Computed values

## Bi16Cu4Li6Mg5Ni14 (R-3m)
r2SCAN+rVV10 results
formation energy from the elements: -0.14 eV per atom

## BeO48W12Y11 (P1)
r2SCAN+U results
formation energy from the elements: -2.86 eV per atom

## IrMgMnSn (F-43m)
r2SCAN meta-GGA results
formation energy from the elements: -0.27 eV per atom

## CaSe8Th2Y2 (R-3m)
r2SCAN+rVV10 results
formation energy from the elements: -2.04 eV per atom